First-principles data

We ran GGA-PBEsol on Lu substituting for La in La2Cu2O5 [Pbam] (1 in 8) (remark: doubtful: the result may have an error that comes from the set-up or the analysis) and found that its average bond length at the dopant site (10 nearest neighbors) is 2.563 Å.
When tin-site lead (site 1 of 2) in Mg2Sn5 [P4/mbm] (Pb doping level: 10%) is calculated with r²SCAN (remark: doubtful: the cells may differ in a second way, such as a distortion that only some of them made, so their differences needn't come from the stated change), the average bond length at the dopant site (10 nearest neighbors) is 3.236 Å.
We ran r²SCAN on copper-site gold (site 2 of 2) in MgCu2Zn10 [P-1] (site fraction 1/4) and found that its average bond length at the dopant site (10 nearest neighbors) is 2.656 Å and its relative change in mean atomic volume is 2.403 %.
We ran r²SCAN on platinum-site iron in orthorhombic platinum silicide (site fraction 1/16) and found that its average bond length at the dopant site (10 nearest neighbors) is 2.574 Å and its relative change in mean atomic volume is -1.612 %.
We ran r²SCAN on Sc substituting for Ba (10-fold site) in Ba3SiO5 [I4/mcm] (1 in 12) and found that its average bond length at the dopant site (10 nearest neighbors) is 2.841 Å and its relative change in mean atomic volume is 3.492 %.
We ran r²SCAN on silver-site gold in CuAl2-type AgIn2 (site fraction 1/8) and found that its average bond length at the dopant site (10 nearest neighbors) is 2.930 Å and its relative change in mean atomic volume is -0.100 %.
When tin-site antimony (next to 6 Au, 2 In and 2 Pd) in PdAu4InSn2 [Pm] (site fraction 1/8) is calculated with GGA-PBEsol (remark: doubtful: the cells may differ in a second way, such as a distortion that only some of them made, so their differences needn't come from the stated change), the average bond length at the dopant site (10 nearest neighbors) is 3.006 Å.
When indium-site sodium in TlSe-type In0.5Ga0.5Te (site fraction 1/8) is calculated with r²SCAN (remark: doubtful: the cell's symmetry or starting geometry may have kept it from a lower structure), the average bond length at the dopant site (10 nearest neighbors) is 3.533 Å and the relative change in mean atomic volume is -0.896 %.
When palladium-site cadmium (site 3 of 4) in keithconnite (Pd20Te7) (site fraction 1/20) is calculated with r²SCAN (remark: doubtful: the result may have an error that comes from the set-up or the analysis), the average bond length at the dopant site (10 nearest neighbors) is 2.923 Å.